r2SCAN run on PbF₄ (I4̄2m) finished: net moment = 0.00 μB per atom
r2SCAN run on Ni₂LaNaO₆ (P3m1) finished: net moment = 0.00 μB per atom
r2SCAN+rVV10 run on Ga₂GeO₅ (Pnnm) finished: net moment = 0.00 μB per atom
r2SCAN run on Pd₃Sr₂Si₅ (Ibam) finished: net moment = 0.00 μB per atom
r2SCAN run on Al₁₀Ir₇Co₂ (R3̄m) finished: net moment = 0.00 μB per atom
r2SCAN run on NiLaSrO₄ (Cmmm) finished: net moment = 0.00 μB per atom
r2SCAN+D4 run on NO₄SCl (P2₁/c) finished: net moment = 0.00 μB per atom
r2SCAN run on Ag₂Se (Cmce) finished: net moment = 0.00 μB per atom
r2SCAN+rVV10 run on Zr2IBr3 (P-6m2) finished: net moment = 0.00 μB per atom
PBE+U run on Ag2FeO3 (C2/m) finished: net moment = 0.00 μB per atom
HSE06 run on Zn₃As₂ (Pn3̄m) finished: net moment = 0.00 μB per atom
r2SCAN+rVV10 run on BiPaTh (I4/mmm) (remark: the magnetic order is undecided) finished: net moment = 0.23 μB per atom
r2SCAN run on V₂O₄B (Pnma) finished: net moment = 0.00 μB per atom
r2SCAN run on CuYTe₂ (Pnma) finished: net moment = 0.00 μB per atom
r2SCAN run on ScBaSb (P4/nmm) finished: net moment = 0.65 μB per atom
r2SCAN run on Cs4Na2Tl2Pb7 (C2) finished: net moment = 0.00 μB per atom